Calculated properties

According to HSE06-D3(BJ)//r2SCAN+rVV10, methanesulfonic acid adsorbed on amorphous Si3N4 with 4.3 NH2 and 4.3 NH per nm² (1.16 nm² cell) (remark: not checked against measurements; one patch of a glass that a learned potential made; the slab has a lower form) has a molecular adsorption energy, E(surface + molecule) − E(surface) − E(molecule) of -1.17 eV. At the rev-vdW-DF2//r2SCAN+rVV10 level, tetrakis(dimethylamido)hafnium adsorbed on a full inhibitor layer of diethyl sulfide (bound by Et2S → C2H5S* + C2H5*; 2.7 per nm²), less one molecule per cell, on bare W(110) (1.48 nm² cell) (remark: not checked against measurements) shows a molecular adsorption energy, E(surface + molecule) − E(surface) − E(molecule) of -0.80 eV. According to r2SCAN+rVV10, butanal adsorbed on amorphous Al2O3 with 7.2 OH/nm² (in-plane cell area 1.11 nm²) (remark: not checked against measurements; includes a surface proton's move; one patch of a glass that a learned potential made; the slab has a lower form) has a molecular adsorption energy, E(surface + molecule) − E(surface) − E(molecule) of -1.20 eV. At the r2SCAN+rVV10 level, tetrakis(dimethylamido)hafnium adsorbed on a full inhibitor layer of butanal (bound by butanal → C4H7O* + ½ H2; 5.9 per nm²), less one molecule per cell, on pristine Mo(110) (in-plane cell area 1.54 nm²) (remark: not checked against measurements) shows a molecular adsorption energy, E(surface + molecule) − E(surface) − E(molecule) of -0.77 eV. At the ωB97M-V//r2SCAN+rVV10 level, NH3 adsorbed on a full inhibitor layer of bis(dimethylamino)dimethylsilane (bound by SiMe2(NMe2)2 + H* → SiC4H12N* + C2H7N; 2.1 per nm²) on amorphous SiO2 with 4.1 OH/nm² (in-plane cell area 1.45 nm²) (remark: r2SCAN+rVV10 missed its lab check on layers' densities and losses; one patch of a glass that a learned potential made; the slab has a lower form) shows a molecular adsorption energy, E(surface + molecule) − E(surface) − E(molecule) of -0.31 eV. At the rev-vdW-DF2//r2SCAN+rVV10 level, (benzene)(1,3-cyclohexadiene)ruthenium adsorbed on a full inhibitor layer of bis(dimethylamino)dimethylsilane (bound by SiMe2(NMe2)2 → SiC6H17N2* + ½ H2; 1.9 per nm²), less one molecule per cell, on pristine Ru(0001) (in-plane cell area 1.57 nm²) (remark: not checked against measurements) shows a molecular adsorption energy, E(surface + molecule) − E(surface) − E(molecule) of -1.63 eV. At the r2SCAN+rVV10 level, bis(ethylcyclopentadienyl)ruthenium adsorbed on a full inhibitor layer of butanal (bound by butanal → C4H7O* + ½ H2; 5.6 per nm²), less one molecule per cell, on clean TiN(100) surface (in-plane cell area 1.78 nm²) (remark: not checked against measurements) shows a molecular adsorption energy, E(surface + molecule) − E(surface) − E(molecule) of -0.68 eV. According to r2SCAN+rVV10, (cyclopentadienyl)tris(dimethylamido)hafnium adsorbed on a full inhibitor layer of iodoethane (bound by EtI → C2H5* + I*; 2.7 per nm²) on pristine Cu(111) (in-plane cell area 1.48 nm²) (remark: not checked against measurements) has a molecular adsorption energy, E(surface + molecule) − E(surface) − E(molecule) of -0.82 eV. At the HSE06-D3(BJ)//r2SCAN+rVV10 level, bis(dimethylamino)dimethylsilane adsorbed on amorphous TiO2 with 4.1 OH/nm² (in-plane cell area 1.46 nm²) (remark: not checked against measurements; one patch of a glass that a learned potential made) shows a molecular adsorption energy, E(surface + molecule) − E(surface) − E(molecule) of -1.32 eV. According to rev-vdW-DF2//r2SCAN+rVV10, bis(ethylcyclopentadienyl)ruthenium adsorbed on a full inhibitor layer of 3-hexyne (bound by hexyne + H* → C6H11*; 3.0 per nm²) on hydroxylated monoclinic ZrO2(-111) with 4.5 bridging OH nm⁻² (in-plane cell area 1.33 nm²) (remark: not checked against measurements) has a molecular adsorption energy, E(surface + molecule) − E(surface) − E(molecule) of -0.65 eV. According to rev-vdW-DF2//r2SCAN+rVV10, TiCl4 adsorbed on amorphous HfO2 with 6.7 OH/nm² (in-plane cell area 1.19 nm²) (remark: not checked against measurements; includes a surface proton's move; one patch of a glass that a learned potential made; the adsorbed molecule has a nearly broken bond) has a molecular adsorption energy, E(surface + molecule) − E(surface) − E(molecule) of -1.76 eV.